DFT results

Within HSE06, Cu6MoO8 (R-3) is found to have a B (HSE06) of 161 GPa, a shear modulus calculated with the HSE06 hybrid functional of 43 GPa and a HSE06 Young's modulus of 117 GPa.